| compound | system | method | result |
|---|---|---|---|
| gaseous Mo(CH3CH(CH3)O)F4 | - | ωB97X-D3(BJ) | dipole moment 3.32 D |
| gaseous Hf(C15H28N3)(NMe2)3 (C15H28N3 has SMILES CN(C)C(=NC1CCCCC1)[N-]C1CCCCC1) | from the crystal with space group P21/c, 4 formula units per primitive cell, hypothetical packing copied from the Ti analogue | rev-vdW-DF2 | dipole moment 3.81 D; mean Hf-N bond length 2.137 Å |
| gaseous IrH(GeH3)(MeCp) | - | ωB97X-D3(BJ) | dipole moment 4.75 D |
| gaseous IrO(Me-amd)(CO) | Me-amd: N,N'-dimethylacetamidinate | ωB97X-D3(BJ) | dipole moment 5.66 D |
| gaseous Cu(SiHCl2)(acac) | acac: acetylacetonate | ωB97X-D3(BJ) | dipole moment 5.34 D |
| gaseous Si(CH2CH3)2(CH3)2 | - | ωB97X-D3(BJ) | dipole moment 0.06 D |
| gaseous ZnC19H37N3, the monomer of Zn2(C17H32N3)2(Et)2 (C17H32N3 has SMILES CCN(CC)C(=NC1CCCCC1)[N-]C1CCCCC1) | from the crystal with space group P-1 | rev-vdW-DF2 | dipole moment 3.46 D; lowest harmonic wavenumber 11 cm-1 |
| gaseous Ga(C13H25N2)(Me)2 (C13H25N2 has SMILES CC(=CC(C)=NC(C)(C)C)[N-]C(C)(C)C) | from the crystal with space group Fdd2, 2 formula units per primitive cell, hypothetical packing copied from the Al analogue | rev-vdW-DF2 | dipole moment 1.94 D; mean Ga-N bond length 2.025 Å; mean Ga-C bond length 1.998 Å |
| gaseous Ir(C2H5)(EtCp)I(CO) | - | ωB97X-D3(BJ) | dipole moment 5.57 D |
| gaseous La(OAc)3 | name: tris(acetato)lanthanum | ωB97M-V without VV10//ωB97X-D3(BJ) | dipole moment 0.12 D |
| gaseous V(N(CH3)2)3(NH2NH) | - | ωB97X-D3(BJ) | dipole moment 2.18 D |
| gaseous Sn(OH)3Cl | - | ωB97X-D3(BJ) | dipole moment 1.33 D |